Simulation summary

## the aqueous cleavage of the Si-Si bond of SiH2F-SiH3 (a cluster model of silicon) by water (helped by NH3), 3 further explicit waters, etchant at 1 mol/L, associative path
DLPNO-CCSD(T)/CBS//B3LYP-D4 plus ωB97M-V/SMD solvation results
remark: this method missed its lab check; in ωB97M-V/SMD it lies below a neighboring minimum, so is no barrier from that side
Gibbs free energy change at 25 °C from the isolated reactants to the third transition state (transfer of hydrogen): 37.1 kJ mol⁻¹

## anatase TiO2 in I41/amd, Ge on Ti's site, net spin 1 μB at charge +1 and 0 μB at charge 0
HSE06 + one-dimensional multiphonon theory results
remark: other routes probably dominate; such values missed their lab check badly, and real capture can be far faster
direct NMP electron capture cross section, 300 K, charge state +1: 5.2e-21 cm²
direct NMP electron capture cross section, 150 K, charge state +1: 1.4e-21 cm²
direct NMP electron capture cross section, 450 K, charge state +1: 2.3e-20 cm²
direct multiphonon electron capture coefficient at 300 K for the defect in charge state +1: 6.6e-14 cm³/s
Eσ for electron capture near 300 K, initial charge state q = +1: 0.08 eV